| compound | space group | system | experimental value | method | result |
|---|---|---|---|---|---|
| Co2Pt2NiAl | P4mm | - | - | PET-OMat-S (machine-learned potential) | elastic constant C$_{44}$ 121.8 GPa; Poisson's ratio from the Hill-averaged bulk and shear moduli 0.292; polycrystalline longitudinal elastic wave velocity v$_l$ 4.693 km s⁻¹; shear sound speed (polycrystalline) 2.542 km s⁻¹; Θ$_D$ (elastic) 360.6 K |
| zinc-blende GaAs | - | Ti-on-Ga substitution, 1 in 16 | undoped GaAs (zincblende, F-43m): band gap = 1.43 eV | GGA-PBEsol | computed largest gap near E$_F$ 0.674 eV; computed occupied-unoccupied gap 0.000 eV |